Simulation summary

K3SbSe4 (R3c) by Boltzmann equation in r2SCAN+rVV10 => fraction of the phonon thermal conductivity carried by interband tunneling at 300 K (r2SCAN BTE) 47.98 %, max/min LTC anisotropy at 300 K (DFT-r2SCAN + BTE) 1.10, 300 K lattice thermal conductivity (LTC) in the lowest-κ direction from r2SCAN Boltzmann transport calculations 0.32 W/(m K), r2SCAN BTE mode-averaged phonon linewidth normalized by frequency at 300 K 6.55 %, isotropic average of the lattice thermal conductivity tensor at 300 K (Boltzmann transport, r2SCAN meta-GGA) 0.34 W/(m K)
stibioclaudetite (SbAsO3) by Boltzmann equation in r2SCAN+rVV10 => fraction of the phonon thermal conductivity carried by interband tunneling at 300 K (r2SCAN BTE) 7.51 %, r2SCAN+rVV10 anisotropy ratio (max/min) of the lattice thermal conductivity at 300 K 2.58, 300 K lattice thermal conductivity (LTC) in the lowest-κ direction from r2SCAN Boltzmann transport calculations 1.39 W/(m K), r2SCAN+vdW average phonon linewidth-to-frequency ratio at 300 K 2.2 %, isotropic average of the lattice thermal conductivity tensor at 300 K (Boltzmann transport, r2SCAN meta-GGA) 2.33 W/(m K)
CdInSbTe (R3m) by Boltzmann equation in r2SCAN => fraction of the phonon thermal conductivity carried by interband tunneling at 300 K (r2SCAN BTE) 0.86 %, max/min LTC anisotropy at 300 K (DFT-r2SCAN + BTE) 1.05, 300 K lattice thermal conductivity (LTC) in the lowest-κ direction from r2SCAN Boltzmann transport calculations 5.77 W/(m K), r2SCAN BTE mode-averaged phonon linewidth normalized by frequency at 300 K 1.58 %, isotropic average of the lattice thermal conductivity at 300 K at the r2SCAN level 6 W/(m K)
ZnBeGe2N4 (I-4) by Boltzmann equation in r2SCAN => fraction of the phonon thermal conductivity carried by interband tunneling at 300 K (r2SCAN BTE) 0.20 %, max/min LTC anisotropy at 300 K (DFT-r2SCAN + BTE) 1.22, 300 K lattice thermal conductivity (LTC) in the lowest-κ direction from r2SCAN Boltzmann transport calculations 47.41 W/(m K), r2SCAN BTE mode-averaged phonon linewidth normalized by frequency at 300 K 0.34 %, isotropic average of the lattice thermal conductivity at 300 K at the r2SCAN level 50.9 W/(m K)